Calculated properties

With DD-PBE0 on HSE06 geometries, we obtain for a Mn_Si center in Si (charge -1, spin 2, about Cs symmetry, nucleus: Si with 4 Si at 2.32 to 2.36 Å, 3.92 Å from the atom with the most spin, mean of 2 alike) (remark: may be spin-contaminated; the isotropic part lacks core polarization) an isotropic ²⁹Si hyperfine coupling a of -5.51 MHz and an axial ²⁹Si hyperfine coupling b (A∥ = a + 2b) of -0.61 MHz.